Computed values

- CdBe3SSe3 (space group R3m, no. 160), I dopant on a S site (I_S), 1 in 4: GGA-PBEsol unit-cell edge length a 7.628 Å, c 9.198 Å, doped-site bond distance d_avg, averaged over the 3 nearest neighbours 2.653 Å, ΔV_atom/V_atom 3.011 %